Calculated properties

At the BEEF-vdW on rev-vdW-DF2 geometries level, an ordered monolayer of the thiol C12H10S (R-SH → RS* + ½ H2, R = biphenyl-4-yl) on pristine W(110) (molecular coverage 4.04 nm⁻², 2 per periodic cell) (remark: not checked against measurements) shows a reaction energy per molecule (from the uncoated surface and the gas, negative if favourable) of -2.52 eV and a work function of the uncoated surface of 5.07 eV.

At the optB88-vdW on rev-vdW-DF2 geometries level, an ordered monolayer of the carboxylic acid C13H23F3O2 (R-COOH → RCOO* + H*, R = 12,12,12-trifluorododecyl, H* on a surface anion) on bare monoclinic HfO2(-111) (2.29 molecules per nm², 1 per cell) (remark: not checked against measurements) shows a reaction energy per molecule (from the uncoated surface and the gas, negative if favourable) of -3.93 eV.

At the optB88-vdW on rev-vdW-DF2 geometries level, an ordered monolayer of the phosphonic acid C12H27O3P (R-PO(OH)2 → RPO3H* + ½ H2, R = dodecyl) on bare Cu(100) (5.26 molecules per nm², 2 per cell) (remark: not checked against measurements; a proton has passed between the heads, so the equation gives their average form) shows a reaction energy per molecule (from the uncoated surface and the gas, negative if favourable) of -3.20 eV.

According to rev-vdW-DF2, an ordered monolayer of the sulfonic acid C12H26O3S (R-SO3H → RSO3* + H*, R = dodecyl, H* on a surface anion) on alpha-phase Al2O3 with a clean exposed (0001) plane (molecular coverage 5.11 nm⁻², 1 per periodic cell) (remark: not checked against measurements) has a reaction energy per molecule (from the uncoated surface and the gas, negative if favourable) of -3.26 eV and a reaction energy per area (from the uncoated surface and the gas, negative if favourable) of -16.7 eV/nm².

At the optB88-vdW on rev-vdW-DF2 geometries level, an ordered monolayer of the alcohol C12H26O (R-OH → RO* + ½ H2, R = dodecyl) on pristine Ru(0001) (molecular coverage 5.29 nm⁻², 1 per periodic cell) (remark: not checked against measurements) shows a reaction energy per molecule (from the uncoated surface and the gas, negative if favourable) of -2.06 eV.

At the rev-vdW-DF2 level, an ordered monolayer of the phosphonic acid C12H24F3O3P (R-PO(OH)2 → RPO3H* + ½ H2, R = 12,12,12-trifluorododecyl) on pristine Mo(110) (molecular coverage 4.09 nm⁻², 2 per periodic cell) (remark: not checked against measurements) shows a reaction energy per molecule (from the uncoated surface and the gas, negative if favourable) of -3.68 eV, a reaction energy per area (from the uncoated surface and the gas, negative if favourable) of -15.0 eV/nm² and a work function of the uncoated surface of 4.83 eV.

At the optB88-vdW on rev-vdW-DF2 geometries level, an ordered monolayer of the amine C6H7N (R-NH2 → RNH2*, R = phenyl) on clean monoclinic WO3(001) (molecular coverage 3.69 nm⁻², 2 per periodic cell) (remark: not checked against measurements) shows a reaction energy per molecule (from the uncoated surface and the gas, negative if favourable) of -1.73 eV.

According to r2SCAN+rVV10 on rev-vdW-DF2 geometries, an ordered monolayer of the thiol C6HF5S (R-SH → RS* + H*, R = pentafluorophenyl, H* on a surface anion) on pristine Cu2O(111) (molecular coverage 3.23 nm⁻², 2 per periodic cell) (remark: not checked against measurements; a non-stoichiometric surface may be more stable; the molecules pull a cation off the surface, and may etch it) has a reaction energy per molecule (from the uncoated surface and the gas, negative if favourable) of -2.46 eV.

At the optB88-vdW on rev-vdW-DF2 geometries level, an ordered monolayer of the thiol C11H24S (R-SH → RS* + ½ H2, R = undecyl) on bare Co(0001) (4.76 molecules per nm², 1 per cell) (remark: not checked against measurements) shows a reaction energy per molecule (from the uncoated surface and the gas, negative if favourable) of -2.87 eV.